Simulation summary

Calculations on gaseous IrF (name: iridium monofluoride) with G0W0@ωB97X-D3(BJ)//ωB97X-D3(BJ) (remark: not checked against measurements) yield a binding energy of the occupied level numbered 7 from the HOMO, degenerate sets counted once of 10.6 eV, a binding energy of the occupied level numbered 8 from the HOMO, degenerate sets counted once of 11.1 eV, a binding energy of the occupied level numbered 9 from the HOMO, degenerate sets counted once of 13.8 eV, a binding energy of the occupied level numbered 10 from the HOMO, degenerate sets counted once of 14.5 eV, a binding energy of the occupied level numbered 11 from the HOMO, degenerate sets counted once of 14.7 eV and a binding energy of the occupied level numbered 12 from the HOMO, degenerate sets counted once of 15.4 eV. Calculations on gaseous Si(OMe)2 (name: dimethoxosilicon) with G0W0@ωB97X-D3(BJ)//ωB97X-D3(BJ) yield a binding energy of the occupied level numbered 7 from the HOMO, degenerate sets counted once of 15.8 eV, a binding energy of the occupied level numbered 8 from the HOMO, degenerate sets counted once of 16.0 eV, a binding energy of the occupied level numbered 9 from the HOMO, degenerate sets counted once of 16.5 eV and a binding energy of the occupied level numbered 10 from the HOMO, degenerate sets counted once of 17.8 eV. Calculations on gaseous MoCl3(NCMe) (name: (acetonitrile)trichloromolybdenum) with G0W0@ωB97X-D3(BJ)//ωB97X-D3(BJ) (remark: not checked against measurements) yield a binding energy of the occupied level numbered 7 from the HOMO, degenerate sets counted once of 11.7 eV, a binding energy of the occupied level numbered 8 from the HOMO, degenerate sets counted once of 12.0 eV, a binding energy of the occupied level numbered 9 from the HOMO, degenerate sets counted once of 12.3 eV, a binding energy of the occupied level numbered 10 from the HOMO, degenerate sets counted once of 12.7 eV, a binding energy of the occupied level numbered 11 from the HOMO, degenerate sets counted once of 12.9 eV and a binding energy of the occupied level numbered 12 from the HOMO, degenerate sets counted once of 14.4 eV.